| compound | case | functional | remark | Hf 4f7/2 binding energy (referenced to the vacuum level of the adsorbate-free surface, calibrated to one measured line) [eV] |
|---|---|---|---|---|
| bare (001) surface of monoclinic HfO2 | surface Hf atom (bonded to 5 O, and to F of the adsorbate; 0.9 Å below the adsorbate-free surface's top heavy atom; Hf-O 2.01 to 2.19 Å, Hf-adsorbate F 2.12 Å) beside reacted hexafluorobutadiene (split into C4F4 (on Hf and O) and 2 × F (on Hf)), adsorption density 0.95 nm⁻² | PBEsol ΔSCF on r2SCAN+rVV10 geometries | its lab check passed, but had no case like this; the surface is metastable, as it has a lower form; its calibration, in a metal, may not carry over; other products may be lower; less sure for a transition metal in a compound | 21.48 |